- Hf3Zr2C2N3 (I4mm, #107), (110) facet, d_slab = 6.8 Å: r²SCAN+SOC N(E) within ~0.2 eV of EF 0.226 states/eV per atom
- BaSi2 (barium silicide) (P6/mmm, #191): r²SCAN+SOC N(E) within ~0.2 eV of EF 0.583 states/eV per atom, Fermi-surface average of vF 5.855 10⁵ m/s
- SrCuGaSi2 (I-4m2, #119), (100) facet, d_slab = 6.4 Å: HSEsol N(E) within ~0.2 eV of EF 0.240 states/eV per atom
- ZrGa2Al (I-4m2, #119), (100) facet, d_slab = 3.9 Å: HSE06 hybrid DFT (remark: doubtful) N(E) within ~0.2 eV of EF 0.325 states/eV per atom